Calculated properties

Crystal	Symmetry	System	Method	Remark	Result
reaction SiH3N(CH3)2* → SiH2N(CH3)2* + H* on Ni-terminated δ-Ni2Si(100) (axes b < a < c) precovered with 1.3 iPr-amd per nm²	-	1.57 nm² cell, iPr-amd: N,N'-diisopropylacetamidinate	harmonic transition-state theory on r2SCAN+rVV10//rev-vdW-DF2	the same calculation in rev-vdW-DF2 missed its lab check on clean surfaces' barriers; the layer rearranges into a higher form than its reference, and a lower one may exist; may be too fast, as any rise to the separated fragments isn't counted	log₁₀ of the reaction probability per gas-surface collision at 300 °C, without blocking by the layer 0.0
RuAl	Pm-3m	Pt on Al's site at the antiphase boundary on (112), with a shift of 1/2[11-1], after sliding sideways from the ideal structure	r²SCAN	-	QTAIM charge of Pt in the site adjacent to the fault plane -1.50 e; nearest-neighbor distance of Pt on the site nearest the fault plane 2.518 Å; net atomic charge of Pt from Bader analysis, far from the fault -0.66 e; shortest bond length of Pt in the bulk-like region away from the fault 2.607 Å; ΔV<sub>rel</sub> at a site remote from the fault plane 3.5 Å3